Calculated properties

monoclinic Ge5S2Te3 (space group Cm), (010) slab, 6.0 Å thick / HSE06@PBE / computed smallest direct gap 0.950 eV
zinc-blende MgSe (space group F-43m) / PBE+D3(BJ)+SOC / computed smallest direct gap 2.538 eV; vs measured: band gap 4.05 eV (zinc blende, 300 K)
monoclinic AlGa3As4 (space group Cm) / HSE06@PBE / computed smallest direct gap 1.063 eV; vs measured: Ga0.75Al0.25As (alloy, F-43m): band gap 1.81 eV (film, 300 K, direct, reflectivity)
thortveitite-type In2Ge2O7 (space group C2/m), (110) surface, 16.0 Å film / HSE06@PBE / computed smallest direct gap 3.359 eV; vs measured: bulk In2Ge2O7 (C2/m): band gap 4.43 eV
RbNaF2 (space group P4/mmm), (110) surface, 10.6 Å film / PBEsol / computed smallest direct gap 4.614 eV
rhombohedral SnPbSSe (space group R3m), (11-20) slab, 8.5 Å thick / HSE06@PBE / computed smallest direct gap 1.683 eV
hexagonal Al2SeS (space group P63mc), freestanding sheet, 1L / HSE06 / computed smallest direct gap 3.519 eV
rock-salt ZnO (space group Fm-3m), (001) surface, 4.3 Å film / PBEsol / computed smallest direct gap 2.350 eV; vs measured: bulk ZnO (adamantine, P63mc): band gap 3.3 eV (300 K)